1. cubic Ti2CoMg in F-43m, #216: PBEsol+SOC density of states within about 0.2 eV of the Fermi level 1.278 states/eV per atom, largest spin moment on one atom 0.799 μB, largest orbital moment on one atom, in size 0.028 μB
2. pyrite-type SiO2 in Pa-3: AM05 shear modulus (Hill average) 228.8 GPa, Young's modulus (Hill average) 557.9 GPa, elastic constant C11 662.7 GPa, elastic constant C12 165.0 GPa, elastic constant C44 216.4 GPa [experimental value: SiO2 (amorphous): Young's modulus 70 GPa (bulk); SiO2 (amorphous, glass): shear modulus 31 GPa]
3. monoclinic AgBa2Fe2N3 in Cc, #9: MACE-MPA-0 (machine-learned potential) lowest optical phonon at the zone centre (negative if imaginary) 58.03 cm⁻¹
4. rhombohedral Mn2CrTiS6 in R3, #146: SevenNet-0 (machine-learned potential) (remark: not the ground state) energy of formation -0.8 eV per atom
5. D019 Fe3Ga in P63/mmc: GAM net moment 1.9 μB per atom
6. hexagonal Y5Ge3 in P63/mcm, #193, at 1.5 GPa: DFT (r2SCAN) change in volume -1.934 %
7. orthorhombic SrHgGeSe4 in Ama2, #40, at 2 GPa: HLE16 mean electron mass 0.61 electron masses
8. tetragonal FePt4Zn in P4/mmm, #123: DFT (PBEsol) volume 14 Å³ per atom